| Compound | System | Method | Result |
|---|---|---|---|
| Al(CH3CH(CH2)CH3)2F surface species on the (Al,Rh)-terminated RhAl(110) facet | - | rev-vdW-DF2 | shortest adsorbate-to-substrate Al–Rh bond distance 2.57 Å; shortest Al_ads–Al_surf distance 2.95 Å; shortest adsorbate-to-substrate F–Al bond distance 1.86 Å; longest Al-C bond length in the adsorbate 2.01 Å; largest C-C bond length inside the adsorbate 1.53 Å; longest C-H bond length in the adsorbate 1.16 Å |
| Al(acac) adsorbed on Rh(211) | acac: acetylacetonate | rev-vdW-DF2 | shortest adsorbate-to-substrate Al–Rh bond distance 2.47 Å; shortest adsorbate-to-substrate C–Rh bond distance 2.14 Å; shortest adsorbate-to-substrate O–Rh bond distance 2.20 Å; largest C-C bond length inside the adsorbate 1.50 Å; longest Al-O bond length in the adsorbate 1.89 Å; longest C-O bond length in the adsorbate 1.36 Å |